Calculated properties

* AgFeZr2F11 in C2/m, Y substituting for Zr, 1 in 4: PBEsol+DMFT maximum PM-phase persistent d-shell moment 3.888 μ_B, largest unscreened (instantaneous) d-shell local moment 3.902 μ_B
* ordered In0.75Ga0.25P in #6, Ru substituting for Ga (RuGa), sublattice concentration 1/4: PBEsol+DMFT maximum PM-phase persistent d-shell moment 0.281 μ_B, largest unscreened (instantaneous) d-shell local moment 1.405 μ_B
* Zr3Co8Ni intermetallic in #8, neutral antisite Zr on the Co sublattice (ZrCo) (site 1 of 4), 36-atom simulation cell: PBEsol+DMFT maximum PM-phase persistent d-shell moment 0.432 μ_B, largest unscreened (instantaneous) d-shell local moment 1.505 μ_B
* tantalum manganese boride TaMn2B4 in #71, (010)-oriented surface, 4.7 Å slab: PBEsol+DMFT maximum PM-phase persistent d-shell moment 2.518 μ_B, largest unscreened (instantaneous) d-shell local moment 2.979 μ_B
* magnesium silicide Mg2Si in #225, Nb substituting for Mg (NbMg), 3.85% Nb-doped: PBEsol+DMFT maximum PM-phase persistent d-shell moment 1.208 μ_B, largest unscreened (instantaneous) d-shell local moment 2.085 μ_B
* RhPdNiAl intermetallic in #216: PBEsol+DMFT maximum PM-phase persistent d-shell moment 0.728 μ_B, largest unscreened (instantaneous) d-shell local moment 1.135 μ_B
* MnNi2Zn intermetallic in #139, (100)-oriented surface, 5.6 Å slab: PBEsol+DMFT maximum PM-phase persistent d-shell moment 3.788 μ_B, largest unscreened (instantaneous) d-shell local moment 3.880 μ_B
* RhCoNiAl in I-4m2, Ga substituting for Ni, 1 in 8: PBEsol+DMFT (remark: doubtful: the cell's symmetry or starting geometry may have kept it from a lower structure) maximum PM-phase persistent d-shell moment 0.873 μ_B, largest unscreened (instantaneous) d-shell local moment 1.572 μ_B
* NbWIr3Co3 in Amm2, Rh substituting for Ir (site 1 of 2), 1 in 12: PBEsol+DMFT maximum PM-phase persistent d-shell moment 0.337 μ_B, largest unscreened (instantaneous) d-shell local moment 1.716 μ_B
* Fe3Co intermetallic in #139, neutral antisite Co on the Fe sublattice (CoFe) (site 3 of 3), 32-atom simulation cell: PBEsol+DMFT maximum PM-phase persistent d-shell moment 2.094 μ_B, largest unscreened (instantaneous) d-shell local moment 2.493 μ_B
* hafnium tantalum niobium oxide Hf9TaNb2O3 in #164: PBEsol+DMFT maximum PM-phase persistent d-shell moment 0.124 μ_B, largest unscreened (instantaneous) d-shell local moment 1.750 μ_B, quasiparticle mass enhancement factor m*/m_b 1.035
* CoTa6C3S6 in #12, neutral C vacancy (VC) (site 1 of 2), 32-atom simulation cell: PBEsol+DMFT maximum PM-phase persistent d-shell moment 1.449 μ_B, largest unscreened (instantaneous) d-shell local moment 1.774 μ_B